Computed values

crystal & space group & method & density [g/cm³] & mean distance to the nearest neighbour [Å] & lattice constant a [Å] & lattice constant c [Å] & mean distance from the Hg site to its 4 nearest neighbours [Å] \\
\hline
Hg$_{4}$SSe$_{2}$Te & P$\bar{4}$m2, no. 115 & DFT (PBEsol) & 7.900 & 2.649 & 4.381 & 12.27 & 2.676 \\